thermal ALD of Mo on Mo(110) using MoO2F2 and Al(CH3)3, doses: 10 Pa for 2 s then 100 Pa for 10 s, with 5 s purges; a mean-field microkinetic model on RPBE//rev-vdW-DF2 (worse than guessing on published processes) (remark: this model missed its lab check; saturation is unsure, as dense layers rebuild the surface; no growth of Mo, with solid C favoured; that may be false, as this functional puts deposition too far uphill; not yet steady); net Mo deposition per ALD cycle at 300 °C: 0.0053 atoms/nm²